- monoclinic HfO2 [P21/c], lead dopant on a hafnium site (Pb_Hf), net spin 1 μB at charge +1 and 0 μB at charge 0: DD-r²SCAN (remark: such values missed their lab check) vertical emission energy for radiative capture of an electron by the defect in charge state +1 4.59 eV